Task: estimate the PBE0-D3(BJ)//ωB97X-D3(BJ) result for gaseous ZrH3 (name: zirconium trihydride) (remark: not checked against measurements; a ground state's spin is unsure).
Answer: adiabatic electron affinity 0.78 eV and anion vertical detachment energy 0.89 eV

Task: estimate the r2SCAN+rVV10//PBE0-D3(BJ) result for the gas-phase reaction Al(CH3O)Cl2 → AlHCl2 + HCHO (remark: the same calculation in ωB97M-V missed its lab check on main-group barriers; the saddle lies below the separated products).
Answer: activation enthalpy at 298 K (one step) 173.1 kJ/mol

Q: What does ωB97X-D3(BJ) give for the first-order saddle point on the gas-phase protolysis pathway from NbI5 + N2H4 to Nb(NH2NH)I4 + HI (step 1 of the 2-step singlet mechanism)?
A: The H-I distance (bond that the reaction forms) is 2.39 Å and the H-I Mayer bond order (bond that the reaction forms) is 0.22.

Task: estimate the HSE06 on r2SCAN geometries result for an O atom (bonded to 1 In, 1 Ga and 2 Zn; 2.86 Å from the defect) at an O vacancy holding two H (charge +2; as one H on metal and a hydroxyl; the missing O was bonded to 3 In and 1 Ga; nearest metals Ga at 1.7 Å, In at 2.3 Å, In at 2.6 Å, In at 2.9 Å and In at 3.3 Å) in amorphous InGaZnO_x (In/Ga/Zn molar ratio 3/1/1) (remark: such values missed their lab check; a learned potential made the glass).
Answer: quadrupole coupling C_Q of ¹⁷O -2.50 MHz

Q: What does HSE06 give for the V_Hf defect in monoclinic HfO2 (overall spin moment 1 μB when the defect charge is -1, 0 μB when it is -2, metastable arrangement when it is -2) (remark: one charge is never the lowest (negative U); one vibration describes it poorly; the host also self-traps holes; from an extrapolated curve; such barriers missed their lab check, and real ones can be far lower)?
A: The classical capture barrier from the configuration-coordinate curves (hole capture at charge -2) is 0.13 eV.

Q: What does PBE0-D3(BJ) give for the gas-phase reaction Ga(dmamp) → Ga + dmamp (dmamp: 1-dimethylamino-2-methyl-2-propoxo)?
A: The Ga-O distance to the leaving ligand in the reactant is 1.853 Å, the Ga-N distance to the leaving ligand in the reactant is 2.421 Å, the total Wiberg-Mayer bond order to the leaving ligand is 1.15, the Bader charge on the leaving ligand in the reactant is -0.65 e and the electronic dissociation energy to unrelaxed fragments is 453 kJ/mol.

Task: estimate the HSE06 result for a Si dangling bond (backed by one Ge, one O and one Si) with P in place of the Si near the interface of HfO2/SiO2 on Si0.75Ge0.25(001) strained to Si (0.6 Å below interface 1 on the Si0.75Ge0.25 side, top SiO2/Si0.75Ge0.25(001) interface) (remark: one site in one model).
Answer: net spin moment (charge state 0) 0.00 μB, length of the P atom's shortest bond, to O (charge state 0) 1.658 Å and intrinsic atomic orbital (IAO) charge of the P atom (charge state 0) 0.37 e

Q: What does PBEsol give for SrTiO3 (perovskite, 8 f.u. cell, 4 Ba in place of Sr) (one quasi-random cell, (001) film clamped to the lattice of LaNiO3, space group P42mc, pseudocubic axes a ≤ b, single domain at 0 K and fixed strain) (remark: the same calculation in r2SCAN+rVV10 missed its lab check; functionals give different forms of the perovskite cell; for one orientation of the dopants; the cell is polar, so this may be a frozen ferroelectric's response; r2SCAN+rVV10 missed a lab check of how strain shifts anatase's soft mode; omits the quantum motion that keeps real SrTiO3 non-polar)?
A: The polarization induced by 1 MV/cm (normal to the film, in the softer sense) is 1.58 μC/cm² and the energy density stored at 1 MV/cm (normal to the film, in the softer sense) is 0.79 J/cm³.

Q: What does B3LYP-D4/C-PCM with no outer waters give for aqueous [Nb(SO4)(OH)3(H2O)2] (distorted octahedral, singlet, ligand bound by 1 sulfuryl O; ligand, in any protonation state: sulfate)?
A: The O-H bond length of the most positive H is 0.971 Å, the zero-point energy is 276.3 kJ/mol and the coordination number of Nb is 6.

Q: What does rev-vdW-DF2 give for CF3 on clean Cu(111) (molecularly adsorbed at 1.14 per nm²)?
A: The shortest bond from adsorbate C to surface Cu is 1.99 Å.

Task: estimate the HSE06-D3(BJ)//r2SCAN+rVV10 result for the reaction OH* + EtSH → SEt* + H2O (surface group's replacement) on hydroxylated α-Al2O3(0001), with 15.3 bridging OH per nm² (1.37 nm² cell) (remark: not checked against measurements; a lower path may exist; the product isn't quite the equation's).
Answer: activation barrier (from the adsorbed state) 2.66 eV, transition-state energy (relative to the separated reactants) 2.06 eV, reverse barrier (from the adsorbed products) 0.54 eV and overall barrier (largest rise from any state to a later one, desorption included) 2.97 eV

Q: What does r2SCAN give for a Zn atom (bonded to 4 O; 3.69 Å from the defect) at an O vacancy holding two H (charge +2; as one H on metal and a hydroxyl; the missing O was bonded to 1 In and 3 Zn; nearest metals Zn at 1.9 Å, In at 1.9 Å, Zn at 2.0 Å, Zn at 3.1 Å and Zn at 3.2 Å) in a-InGaZnO4 at a low density of 4.75 g/cm³ (remark: such values missed their lab check; a learned potential made the glass)?
A: The quadrupole coupling C_Q of ⁶⁷Zn is 38.4 MHz and the field-gradient asymmetry η is 0.41.

Task: estimate the PBEsol (partly with r2SCAN force constants) + T-matrix and Boltzmann transport result for the Si_B defect in zinc-blende AsB (1E20 defects/cc, defect charge +1, free-carrier scattering off) (remark: the same calculation in r2SCAN missed its lab check on dopants that give free carriers).
Answer: mean phonon-defect scattering rate (1.5 THz) 0.065 ns⁻¹, mean phonon-defect scattering rate (2 THz) 0.24 ns⁻¹, mean phonon-defect scattering rate (3 THz) 2.3 ns⁻¹, mean phonon-defect scattering rate (4 THz) 42 ns⁻¹, mean phonon-defect scattering rate (6 THz) 33 ns⁻¹ and mean phonon-defect scattering rate (8 THz) 11 ns⁻¹

Task: estimate the optB86b-vdW on r2SCAN geometries result for Au on N's site in TiN [Fm-3m] (remark: not checked against measurements).
Answer: solution energy (against bulk Au and N2) 8.10 eV

Task: estimate the r2SCAN result for SiC (polytype 3C, space group F-43m, dopant Sn, C-site dopant occupancy 3.12%, concentration 1.5×10²¹ cm⁻³) (neutral dopants arranged periodically, fixed undoped r2SCAN cell, without spin-orbit interaction) (remark: not checked against measurements).
Answer: band velocity relative to the undoped band's (corrected for the array's band folding, conduction band, at the level that one electron per dopant would reach) 1, spectral weight kept by the unfolded band (conduction band, at the level that one electron per dopant would reach) 83 %, share of the band on Sn (conduction band, at the level that one electron per dopant would reach) 4.6 % and share of the band on the replaced atom before doping (conduction band, at the level that one electron per dopant would reach) 0.9 %

Task: estimate the optB88-vdW on rev-vdW-DF2 geometries result for an ordered monolayer of the alkyne C14H26 (R-C≡CH → RCC* + ½ H2, R = dodecyl) on pristine (110) facet of W (molecular coverage 4.72 nm⁻², 1 per periodic cell) (remark: this kind of calculation missed its lab check; such changes were mostly too negative; noisy by about 0.05 eV).
Answer: change in work function on coating -1.07 eV

Q: What does rev-vdW-DF2 give for the band of the As-H stretch of AsH bonded to three Ga (6 modes per cell) on GaAs(110) with OH and H coadsorbed one per site on all first-layer Ga and As atoms respectively (1.4 nm² per periodic cell)?
A: The harmonic wavenumber (intensity-weighted mean) is 2129 cm-1.

Q: What does ωB97M-V//ωB97X-D3(BJ) give for the dissociative attachment process e + OsBr4 → Br⁻ + OsBr3 in the gas phase (remark: not checked against measurements; a ground state's spin is unsure)?
A: The thermochemical threshold energy at 0 K is -0.86 eV.

Task: estimate the transition-state theory on optB88-vdW//r2SCAN+rVV10 result for the reaction [C4H10O3Si]H* + RuO4 → [C4H10O3Si]ORuO2(OH)* at a full inhibitor layer of butyltrihydroxysilane (bound by Si(nBu)(OH)3 + NH2* → SiC4H11O3* + NH3; 3.4 per nm²) on a-Si3N4 with an areal density of 4.3 per nm² for NH2 and 4.3 per nm² for NH (surface cell area 1.16 nm², p = 10 Pa) (remark: not checked against measurements; its edge-sharing tetrahedra may be unusually reactive; one patch of a glass that a learned potential made; the slab has a lower form; with estimated vibrations).
Answer: Arrhenius activation energy of the reaction from the adsorbed state (250 °C) 0.80 eV, log10 of the rate constant of the reaction from the adsorbed state in s⁻¹ (250 °C) 4.2, log10 of the reverse rate constant in s⁻¹ (250 °C) -1.5 and log10 of the reaction probability per collision (250 °C) -7.2

Q: What does transition-state theory on rev-vdW-DF2//r2SCAN+rVV10 give for the reaction Si2H6(g) → SiH3* + SiH3* (dissociative adsorption) at two bonded surface atoms (bare Ge and bare Ge) on otherwise H-saturated Si(110) (in-plane supercell area 1.25 nm²) (remark: r2SCAN+rVV10 missed its lab check on barriers)?
A: The log10 of the rate of crossing the barrier in s⁻¹ (from the gas at 1 Torr, per free site, 400 °C) is -2.3, the log10 of the rate of crossing the barrier in s⁻¹ (from the gas at 1 Torr, per free site, 600 °C) is -1.4, the log10 of the rate of crossing the barrier in s⁻¹ (from the gas at 1 Torr, per free site, 800 °C) is -0.8, the log10 of the rate of crossing the barrier in s⁻¹ (from the gas at 1 Torr, per free site, 1000 °C) is -0.3, the log10 of the rate constant of crossing the barrier in s⁻¹ (from the adsorbed state, 400 °C) is 5.5 and the log10 of the rate constant of crossing the barrier in s⁻¹ (from the adsorbed state, 600 °C) is 6.9.

Q: What does scalar-relativistic r2SCAN give for an isolated pair of neutral C and Cu atoms (lowest electronic state found, the interaction energy over the bare nuclei's repulsion) (remark: not checked against measurements)?
A: The screening function (0.125 Å apart) is 0.422, the screening function (0.15 Å apart) is 0.367, the screening function (0.2 Å apart) is 0.277, the screening function (0.25 Å apart) is 0.213, the screening function (0.3 Å apart) is 0.169 and the screening function (0.35 Å apart) is 0.137.

Task: estimate the ωB97M-V//ωB97X-D3(BJ) result for the gas-phase dissociative ionization e⁻ + SnCl(NH2)2 → Sn(NH2)2 + Cl⁺ + 2 e⁻ (remark: not checked against measurements).
Answer: thermochemical threshold energy at 0 K 15.05 eV

Task: estimate the ωB97M-V//ωB97X-D3(BJ) result for the gas-phase silylation SiCl(CH3)3 + SiH4 → CH3Si(CH3)2SiH3 + HCl (remark: not checked against measurements).
Answer: activation enthalpy at 298 K (from separated reactants, singlet path) 248.9 kJ/mol

Task: estimate the r2SCAN+rVV10 result for HfCl4 on the fully Si–H terminated Si(110) surface (molecularly adsorbed at 0.80 per nm²).
Answer: shortest nonbonded distance from adsorbate Hf to surface H 3.06 Å and largest change in Hf-Cl bond length on adsorption 0.006 Å